{"formula": "anatase hafnium oxide", "sg": "#141", "case": "(001) plane strained biaxially by -1%", "xc": "DFT-PBEsol", "electron effective mass m* [m_0]": 0.60}
{"formula": "GeTiO4", "sg": "P63mc", "xc": "DFT (LDA)", "electron effective mass m* [m_0]": 4.04}
{"formula": "GeSi3", "sg": "P3m1", "xc": "DFT (LDA)", "remark": "doubtful: the gap is so narrow that the bands may be inverted", "electron effective mass m* [m_0]": 0.27}
{"formula": "Pb2GeSiO8", "sg": "P-4m2", "xc": "LAK", "electron effective mass m* [m_0]": 0.27}
{"formula": "InGaO3", "sg": "#161", "case": "+3% biaxial strain in (11-20), no Poisson relaxation", "xc": "DFT-PBE", "electron effective mass m* [m_0]": 0.14}
{"formula": "ordered Ba0.25Sr0.75F2", "sg": "#166", "case": "(0001) plane strained biaxially by +1%", "xc": "WC", "electron effective mass m* [m_0]": 0.49}
{"formula": "magnesium sulfide (MgS)", "sg": "#156", "xc": "DFT-PBE", "electron effective mass m* [m_0]": 0.26}
{"formula": "ilmenite-type nickel titanate", "case": "+1.2% uniaxial deformation along [1-100]", "xc": "DFT-PBE", "remark": "doubtful", "electron effective mass m* [m_0]": 2.50}
{"formula": "Te8O", "sg": "#5", "xc": "DFT-PBEsol", "electron effective mass m* [m_0]": 0.17}
{"formula": "moschelite (mercurous iodide)", "case": "external pressure of 3 GPa", "xc": "LDA (VWN)", "electron effective mass m* [m_0]": 0.15}
{"formula": "SnPtS4", "sg": "#10", "xc": "DFT-PBEsol", "electron effective mass m* [m_0]": 0.46}
{"formula": "CdZn6O7", "sg": "#44", "case": "(010) plane strained biaxially by +0.8%", "xc": "DFT (LDA)", "electron effective mass m* [m_0]": 0.07}
{"formula": "W2Mo2S5Se3", "sg": "#6", "case": "-2.4% uniaxial deformation along [100]", "xc": "GFN1-xTB (tight binding)", "electron effective mass m* [m_0]": 1.00}
{"formula": "Ga2AlAs3", "sg": "#8", "case": "-1% uniaxial deformation along [100]", "xc": "PW91", "electron effective mass m* [m_0]": 0.04}
{"formula": "Mg5CdO6", "sg": "#10", "case": "in the Mg5ZnO6 lattice", "xc": "DFT-PBE", "electron effective mass m* [m_0]": 0.34}
{"formula": "In2ScAlO6", "sg": "#8", "case": "-3% strain along the [100] axis, no transverse cell relaxation", "xc": "DFT (LDA)", "electron effective mass m* [m_0]": 0.30}
{"formula": "InGa3Al2P6", "sg": "#156", "case": "in the InGa3Al2As6 lattice", "xc": "DFT-PBE", "electron effective mass m* [m_0]": 0.06}
{"formula": "KCaCO3F", "sg": "#187", "xc": "DFT-r2SCAN", "electron effective mass m* [m_0]": 0.61}
{"formula": "soda niter (sodium nitrate)", "case": "(11-20) plane strained biaxially by +0.75%", "xc": "DFT (LDA)", "electron effective mass m* [m_0]": 2.42}
{"formula": "cubic perovskite cesium cadmium fluoride", "case": "(001) plane strained biaxially by -2%", "xc": "DFT-r2SCAN", "electron effective mass m* [m_0]": 0.42}
{"formula": "HfGeSi2O8", "sg": "I-4m2", "case": "-3% biaxial strain in the (001) plane, other dimensions held", "xc": "DFT-PBEsol", "electron effective mass m* [m_0]": 0.40}
{"formula": "BiVC2", "sg": "#160", "xc": "r2SCAN+rVV10", "electron effective mass m* [m_0]": 0.78}
{"formula": "Ga2Si2O7", "sg": "Fd-3m", "case": "at 6 GPa", "xc": "DFT-PBEsol", "electron effective mass m* [m_0]": 0.29}
{"formula": "SrCaHfZrO6", "sg": "#216", "case": "external pressure of 6 GPa", "xc": "DFT-PBEsol", "electron effective mass m* [m_0]": 0.48}